Computed values

| Compound | Space group | Theory | Result | expt. |
|---|---|---|---|---|
| CsNaS | P213 | r2SCAN | density ρ 3.07 g cm⁻³; decomposition energy ΔEd (compound minus competing phases) 68 meV atom⁻¹; crystal binding energy relative to isolated atoms 2.80 eV/atom | - |
| Ni2SnSeS3 | Amm2 | r2SCAN | density ρ 5.34 g cm⁻³; decomposition energy ΔEd (compound minus competing phases) 70 meV atom⁻¹; crystal binding energy relative to isolated atoms 3.83 eV/atom | - |
| LaAu2Ge2 | I4/mmm | PBE | density ρ 10.51 g cm⁻³; crystal binding energy relative to isolated atoms 4.17 eV/atom; D(EF) 0.30 per eV per atom | - |
| LiY2CuSn2 | P3m1 | r2SCAN | density ρ 6.04 g cm⁻³; decomposition energy ΔEd (compound minus competing phases) 19 meV atom⁻¹; crystal binding energy relative to isolated atoms 4.08 eV/atom; D(EF) 0.12 per eV per atom | - |
| Sr2ScPaO6 | I4/m | r2SCAN | density ρ 6.22 g cm⁻³; decomposition energy ΔEd (compound minus competing phases) -59 meV atom⁻¹; crystal binding energy relative to isolated atoms 6.73 eV/atom | - |
| BeCrF5 | C2 | r²SCAN+U | density ρ 2.92 g cm⁻³; decomposition energy ΔEd (compound minus competing phases) 14 meV atom⁻¹ | - |
| MnAlSi | P4/nmm | PBE | density ρ 4.34 g cm⁻³; decomposition energy ΔEd (compound minus competing phases) 88 meV atom⁻¹; crystal binding energy relative to isolated atoms 4.27 eV/atom; D(EF) 0.50 per eV per atom | - |
| Sc2Hf5O13 | P1 | PBE | density ρ 8.56 g cm⁻³; crystal binding energy relative to isolated atoms 7.49 eV/atom | - |
| YbMnSb2 | P4/nmm | r2SCAN | density ρ 7.90 g cm⁻³; decomposition energy ΔEd (compound minus competing phases) -27 meV atom⁻¹; crystal binding energy relative to isolated atoms 3.29 eV/atom; D(EF) 0.36 per eV per atom | - |
| MoO3 | P4/nmm | r²SCAN+rVV10 | density ρ 4.26 g cm⁻³; decomposition energy ΔEd (compound minus competing phases) 40 meV atom⁻¹; crystal binding energy relative to isolated atoms 5.69 eV/atom | MoO3 (orthorhombic, Pnma): density = 4.69 g/cm³; MoO3 (rhombic, Pnma): cohesive energy = 5.5367 eV per atom (0 K) |
| K2W3Mo3Se6 | P321 | r2SCAN | density ρ 6.68 g cm⁻³; decomposition energy ΔEd (compound minus competing phases) 22 meV atom⁻¹; crystal binding energy relative to isolated atoms 4.83 eV/atom | - |
| Ca2CrSbO6 | P-31c | r²SCAN+U | density ρ 4.54 g cm⁻³; decomposition energy ΔEd (compound minus competing phases) 73 meV atom⁻¹ | - |
| TiTaN2 | R-3m | r2SCAN | density ρ 10.58 g cm⁻³; decomposition energy ΔEd (compound minus competing phases) 157 meV atom⁻¹; crystal binding energy relative to isolated atoms 7.05 eV/atom; D(EF) 0.41 per eV per atom | - |
| GdInI | P-3m1 | r²SCAN+rVV10 | density ρ 6.64 g cm⁻³; decomposition energy ΔEd (compound minus competing phases) 31 meV atom⁻¹; crystal binding energy relative to isolated atoms 3.82 eV/atom | - |
| LiBe2BO4 | Pmn21 | r2SCAN | density ρ 2.96 g cm⁻³; decomposition energy ΔEd (compound minus competing phases) 7 meV atom⁻¹; crystal binding energy relative to isolated atoms 6.10 eV/atom | - |
| Cs2HfTe3 | C2/c | PBE | density ρ 4.91 g cm⁻³; crystal binding energy relative to isolated atoms 3.55 eV/atom | - |
| Ta4MoC5 | I4/m | r2SCAN | density ρ 13.31 g cm⁻³; decomposition energy ΔEd (compound minus competing phases) 57 meV atom⁻¹; crystal binding energy relative to isolated atoms 8.08 eV/atom; D(EF) 0.32 per eV per atom | - |
| NaCoGe2O6 | C2/c | r²SCAN+rVV10 | density ρ 5.03 g cm⁻³; crystal binding energy relative to isolated atoms 4.87 eV/atom | - |
| U11N9 | C2/m | r2SCAN | density ρ 14.71 g cm⁻³; decomposition energy ΔEd (compound minus competing phases) 48 meV atom⁻¹; crystal binding energy relative to isolated atoms 6.48 eV/atom; D(EF) 0.84 per eV per atom | - |
| Y12Ni6In | Im-3 | r2SCAN | density ρ 5.53 g cm⁻³; crystal binding energy relative to isolated atoms 4.54 eV/atom; D(EF) 0.89 per eV per atom | - |
| double perovskite Ba2CaReO6 | I4/m | PBE | density ρ 6.61 g cm⁻³; decomposition energy ΔEd (compound minus competing phases) -59 meV atom⁻¹; crystal binding energy relative to isolated atoms 5.76 eV/atom; D(EF) 0.44 per eV per atom | - |
| Li7CuF9 | Fmm2 | r2SCAN | density ρ 3.15 g cm⁻³; decomposition energy ΔEd (compound minus competing phases) 31 meV atom⁻¹; crystal binding energy relative to isolated atoms 4.25 eV/atom | - |
| K2AuSb | Cmcm | r²SCAN+rVV10 | density ρ 5.02 g cm⁻³; decomposition energy ΔEd (compound minus competing phases) -37 meV atom⁻¹; crystal binding energy relative to isolated atoms 2.70 eV/atom | - |
| PdRhTe2Br2 | C2/m | r²SCAN+rVV10 | density ρ 6.87 g cm⁻³; crystal binding energy relative to isolated atoms 3.51 eV/atom; D(EF) 0.068 per eV per atom | - |
| Sc4AlAs | I422 | r2SCAN | density ρ 3.69 g cm⁻³; decomposition energy ΔEd (compound minus competing phases) 121 meV atom⁻¹; crystal binding energy relative to isolated atoms 4.39 eV/atom; D(EF) 0.95 per eV per atom | - |
| AgAuF8 | C2/c | PBE | density ρ 4.66 g cm⁻³; decomposition energy ΔEd (compound minus competing phases) 0 meV atom⁻¹; crystal binding energy relative to isolated atoms 2.39 eV/atom | - |
| SbTe | P-3m1 | r2SCAN | density ρ 6.14 g cm⁻³; decomposition energy ΔEd (compound minus competing phases) 2 meV atom⁻¹; crystal binding energy relative to isolated atoms 2.51 eV/atom; D(EF) 0.02 per eV per atom | - |
| Ni2SbTe2 | P63/mmc | PBE | density ρ 7.57 g cm⁻³; decomposition energy ΔEd (compound minus competing phases) -28 meV atom⁻¹; crystal binding energy relative to isolated atoms 3.67 eV/atom; D(EF) 0.52 per eV per atom | - |
| CaFe3C | Pm-3m | r2SCAN | density ρ 5.44 g cm⁻³; crystal binding energy relative to isolated atoms 4.37 eV/atom; D(EF) 0.456 per eV per atom | - |
| Cs2AuF5 | P4/mmm | r²SCAN+rVV10 | density ρ 5.28 g cm⁻³; crystal binding energy relative to isolated atoms 3.40 eV/atom | - |
| AlTaO4 | P2/c | PBE | density ρ 6.43 g cm⁻³; decomposition energy ΔEd (compound minus competing phases) 36 meV atom⁻¹; crystal binding energy relative to isolated atoms 6.90 eV/atom | AlTaO4 (alumotantite, Pbcn): density = 7.47 g/cm³ |
| Tm4SiC2 | Cmcm | r2SCAN | density ρ 9.03 g cm⁻³; D(EF) 0.267 per eV per atom | - |